Compound, Space group, Functional, Depth of the self-trapped electron's level by the polaron equations [eV], Largest move of an atom round the self-trapped electron [Å], Root-mean-square radius of the self-trapped electron [Å], Electron self-trapping energy by the polaron equations [eV], Depth of the self-trapped hole's level by the polaron equations [eV], Largest move of an atom round the self-trapped hole [Å]
HfSiO4, I41/amd, PBEsol, 1.20, 0.08, 2.1, 0.44, 1.57, 0.14